DFT results

MgRuNiGa [F-43m, #216], (110) surface, film thickness 10.5 Å / r2SCAN (remark: doubtful) / density of states within about 0.2 eV of the Fermi energy 0.608 states/eV per atom
Cu3Au-type VIr3, (311) surface, film thickness 6.9 Å / r²SCAN+SOC / density of states within about 0.2 eV of the Fermi energy 0.974 states/eV per atom
Ba4TeI4 [C2/m, #12], (010) surface, film thickness 9.7 Å / HSEsol / density of states within about 0.2 eV of the Fermi energy 0.527 states/eV per atom
FeN4 [P-1] / PBEsol / density of states within about 0.2 eV of the Fermi energy 0.334 states/eV per atom / spin polarization P close to the Fermi level -47.20 % / largest local magnetic moment (spin contribution) 0.121 μB